DFT results

PBEsol run on WPt9Cu2 (space group P4/mmm, tetragonal), neutral copper-on-platinum antisite defect (Cu_{Pt}) (site 3 of 4), vs. pure elements, 48 atoms/cell finished: ΔE_f = 0.06 eV
HSE06 run on Cs2PdSeTe (space group Imm2, orthorhombic), neutral palladium-on-tellurium antisite defect (Pd_{Te}), vs. pure elements, 35 atoms/cell (remark: doubtful: it includes the strain energy of another functional's geometry) finished: ΔE_f = 2.36 eV
PET-MAD-S 1.6 (machine-learned potential) run on Hf3Zr3PdSb2 (space group P31m), neutral Zr vacancy, 27-atom cell, from the pure elements finished: ΔE_f = 2.95 eV
r²SCAN+rVV10+SOC run on CaMg2AsSb (space group P3m1, trigonal), neutral antimony monovacancy (V_{Sb}), vs. pure elements, 45 atoms/cell (remark: doubtful) finished: ΔE_f = 3.53 eV
MACE-MPA-0 (machine-learned potential) run on RbTaSBr4 (space group C2), neutral Rb interstitial, 28-atom cell, from the pure elements (remark: doubtful: it includes the strain energy of another functional's geometry) finished: ΔE_f = -0.97 eV
PET-OMAD-S (machine-learned potential) run on Cd4SnS4Se (space group R3m, rhombohedral), neutral cadmium-on-sulfur antisite defect (Cd_{S}) (site 1 of 4), vs. pure elements, 30 atoms/cell finished: ΔE_f = 2.40 eV
r²SCAN+SOC run on Zr2AuAg (space group P4mm, tetragonal), neutral zirconium-on-gold antisite defect (Zr_{Au}), vs. pure elements, 32 atoms/cell (remark: doubtful: it includes the strain energy of another functional's geometry) finished: ΔE_f = 2.44 eV
PBEsol run on ordered Mg0.25Zn0.75Se0.25Te0.75 (space group Cm, monoclinic), neutral magnesium-on-zinc antisite defect (Mg_{Zn}) (next to 1 Se and 3 Te), vs. pure elements, 32 atoms/cell finished: ΔE_f = -0.86 eV
PBEsol run on ZrNi8Zn3 (space group P3m1, trigonal), neutral nickel monovacancy (V_{Ni}) (site 1 of 4), vs. pure elements, 36 atoms/cell finished: ΔE_f = 1.45 eV
r2SCAN run on RuCuAl4 (space group P4/mmm, tetragonal), neutral copper monovacancy (V_{Cu}), vs. pure elements, 24 atoms/cell finished: ΔE_f = 1.06 eV
r2SCAN run on ordered Hf0.5Ti1.5C (space group P-3m1, trigonal), neutral carbon monovacancy (V_{C}) (next to 6 Ti), vs. pure elements, 36 atoms/cell finished: ΔE_f = 3.00 eV
PET-OMat-S (machine-learned potential) run on NaInP (space group C2/m, monoclinic), neutral phosphorus monovacancy (V_{P}), vs. pure elements, 36 atoms/cell finished: ΔE_f = 1.29 eV
r2SCAN run on SrAs (space group P-6m2, hexagonal), neutral helium interstitial (He_{i}), As-rich limit, 32-atom supercell finished: ΔE_f = 0.39 eV
r²SCAN+rVV10 run on Co9B2Si4 (space group I-42m, tetragonal), neutral silicon monovacancy (V_{Si}), vs. pure elements, 30 atoms/cell (remark: doubtful: it includes the strain energy of another functional's geometry) finished: ΔE_f = 3.17 eV
PBEsol run on MgSc2RuC (space group P4/mmm), neutral Sc vacancy, 30-atom cell, from the pure elements finished: ΔE_f = 2.98 eV
PBEsol run on Sc2ZrCoCu2Al3 (space group Amm2), neutral Zr vacancy, 36-atom cell, from the pure elements finished: ΔE_f = 3.46 eV
HSE06 run on La4Pt3Au (space group Pmm2, orthorhombic), neutral lanthanum monovacancy (V_{La}) (next to 4 Au and 3 Pt), vs. pure elements, 32 atoms/cell (remark: doubtful: it includes the strain energy of another functional's geometry) finished: ΔE_f = 2.78 eV
r2SCAN run on ordered GaP0.125As0.875 (space group Cmm2, orthorhombic), neutral gallium monovacancy (V_{Ga}) (site 3 of 4), vs. pure elements, 32 atoms/cell finished: ΔE_f = 4.07 eV
LDA run on CoAg3Al3 (space group R3m, rhombohedral), neutral silver monovacancy (V_{Ag}) (site 1 of 3), vs. pure elements, 28 atoms/cell (remark: doubtful: it includes the strain energy of another functional's geometry) finished: ΔE_f = 0.93 eV
HSE06 run on SiS, neutral silicon monovacancy (V_{Si}) in a sheet, Si-rich limit, 48-atom supercell (remark: doubtful: it includes the strain energy of another functional's geometry) finished: ΔE_f = 2.04 eV
HSE06 run on Mg8Pd2Sn3 (space group Cmmm, orthorhombic), neutral magnesium monovacancy (V_{Mg}) (9-fold site), vs. pure elements, 26 atoms/cell (remark: doubtful: it includes the strain energy of another functional's geometry) finished: ΔE_f = 0.74 eV
r2SCAN run on Hf5AlSn2 (space group C2/c, monoclinic), neutral aluminum monovacancy (V_{Al}), vs. pure elements, 32 atoms/cell finished: ΔE_f = 3.89 eV
LDA run on Mg2Zn4S3Se3 (space group Cm, monoclinic), neutral zinc monovacancy (V_{Zn}) (site 4 of 4), vs. pure elements, 24 atoms/cell (remark: doubtful: it includes the strain energy of another functional's geometry) finished: ΔE_f = 3.70 eV
r²SCAN+rVV10 run on MnNiZn6 (space group P4/mmm, tetragonal), neutral zinc monovacancy (V_{Zn}) (site 2 of 2), vs. pure elements, 32 atoms/cell finished: ΔE_f = 1.17 eV